PBEsol gives CuPTe3 in Cmc21 a density of 6.167 g/cm³, a mean distance to the nearest neighbour of 2.619 Å, a lattice constant a of 4.133 Å, a lattice constant b of 18.21 Å, a lattice constant c of 6.830 Å and a mean distance from the P site to its 6 nearest neighbours of 2.813 Å.
PBEsol gives Sr3Cu2Sn2 in Immm a density of 5.164 g/cm³, a mean distance to the nearest neighbour of 2.857 Å, a lattice constant a of 4.457 Å, a lattice constant b of 4.795 Å, a lattice constant c of 18.88 Å and a mean distance from the Cu site to its 3 nearest neighbours of 2.526 Å.
PBEsol gives monoclinic HgAu2SiSe3Te in Cm, no. 8 a density of 8.131 g/cm³, a mean distance to the nearest neighbour of 2.445 Å, a lattice constant a of 8.911 Å, a lattice constant b of 8.430 Å, a lattice constant c of 6.965 Å and a β of the conventional cell of 129.6 °.
PBEsol predicts that orthorhombic Mo3SiC in Cmcm, no. 63 has a density of 8.517 g/cm³, a mean distance to the nearest neighbour of 2.175 Å, a lattice constant a of 3.146 Å, a lattice constant b of 10.23 Å, a lattice constant c of 7.948 Å and a mean distance from the Mo site to its 2 nearest neighbours of 2.108 Å.
PBEsol predicts that rhombohedral Fe3Ni in R-3m, no. 166 has a density of 8.520 g/cm³, a mean distance to the nearest neighbour of 2.424 Å, a lattice constant a of 7.939 Å, a lattice constant c of 2.424 Å and a mean distance from the Ni site to its 8 nearest neighbours of 2.428 Å.
r2SCAN predicts that trigonal La2LuYO6 in P-3m1, no. 164 has a density of 6.323 g/cm³, a mean distance to the nearest neighbour of 2.311 Å, a lattice constant a of 3.821 Å, a lattice constant c of 13.25 Å and a mean distance from the La site to its 5 nearest neighbours of 2.292 Å.
r²SCAN+rVV10 predicts that trigonal InCuY2O5 in P3m1, no. 156 has a density of 5.924 g/cm³, a mean distance to the nearest neighbour of 2.168 Å, a lattice constant a of 3.447 Å, a lattice constant c of 11.88 Å and a mean distance from the Y site to its 3 nearest neighbours of 2.136 Å.
HSE06 predicts that Mg3Hg2S4Se in I-4m2 has a density of 4.604 g/cm³, a mean distance to the nearest neighbour of 2.500 Å, a lattice constant a of 4.129 Å, a lattice constant c of 28.82 Å and a mean distance from the Mg site to its 4 nearest neighbours of 2.462 Å.